Computed values

diamond (carbon), substitutional lithium atom (LiC)
functional: HSE06 hybrid DFT
distance from the Li atom to its nearest neighbour, C (charge -2): 1.69 Å
displacement of the Li atom from the lattice site (charge -2): 0.13 Å
distance from the Li atom to its nearest neighbour, C (charge -3): 1.71 Å
displacement of the Li atom from the lattice site (charge -3): 0.01 Å